First-principles data

According to r2SCAN+rVV10, orthorhombic Er$_6$CoTe$_2$(010) surface in Amm2 has a work function φ of 3.1 eV. According to PBEsol, orthorhombic Ti$_2$N(130) surface in Cmcm has a work function φ of 3.5 eV. According to r2SCAN, orthorhombic NaSr$_2$O(021) surface in Cmme has a work function φ of 2.7 eV. At the r2SCAN level, tetragonal Nb$_5$ZnSb$_2$(001) surface in I4/mcm shows a work function φ of 3.9 eV. According to r2SCAN+rVV10, tetragonal Sn$_3$Te(210) surface in P4/mmm has a work function φ of 4.2 eV. At the r2SCAN level, trigonal Mg$_2$ZrIr$_3$(10$\bar{1}$0) surface in P$\bar{3}$m1 shows a work function φ of 4.1 eV. According to r2SCAN, the (21-32) TmFe3Si2 surface in P6/mmm, #191 has a work function φ of 4.1 eV. According to r2SCAN, monoclinic La$_2$Al$_7$(31$\bar{2}$) surface in C2/m has a work function φ of 3.8 eV. According to r2SCAN, hexagonal SmIr$_3$B$_2$(11$\bar{2}$1) surface in P6/mmm has a work function φ of 4.4 eV. According to r2SCAN, orthorhombic Hf$_4$InN$_2$(110) surface in Cmcm has a work function φ of 3.5 eV. At the r2SCAN+rVV10 level, the (10-16) surface of HgMoN2 in P63/mmc shows a work function φ of 5.3 eV. At the PBEsol level, C14 Mo$_2$Co$_3$Si(10$\bar{1}$0) surface (spin-restricted) shows a work function φ of 4.7 eV. According to PBEsol, tetragonal ZrAuGa$_2$(110) surface in P4/mmm has a work function φ of 4.0 eV. At the r2SCAN level, the (131) surface of Mg3NiRh2 in Cmmm shows a work function φ of 4.2 eV. According to r2SCAN+rVV10, rhombohedral Dy$_4$Se$_3$(01$\bar{1}$5) surface in R$\bar{3}$m has a work function φ of 3.0 eV. At the r2SCAN level, orthorhombic TmAuAl$_2$(010) surface in Cmcm shows a work function φ of 4.4 eV.